Computed values

Compound & Space group & Case & experimental value & Functional & Remark & Calculated E$_{g}$ (direct) [eV] \\
\hline
Ga2PAs & Pmn21 & - & GaP0.5As0.5 (alloy, F-43m): smallest direct gap = 2.04 eV (polycrystal, 1e+17 carriers per cm³, 300 K, electroreflectance) & GW (G0W0@PBE) & - & 1.573 \\
InB$_{5}$N$_{6}$ & P$\bar{6}$2m & - & - & GFN1-xTB (tight binding) & doubtful: it relaxed to a cell whose proportions differ from the given one's by over 8% & 2.337 \\
SrI2 & Fm-3m & +3% biaxial strain in the (001) plane & - & HSE06@PBE & - & 3.925 \\
CdPb$_{3}$O$_{4}$ & - & two-dimensional (2D) nanosheet, both in-plane lattice constants changed by +1.6% & - & HSE06@PBE & - & 2.616 \\